Simulation summary

* Ca3Sn2PbTe6 in C2/m: DFT-HSE06 formation energy -1.1 eV per atom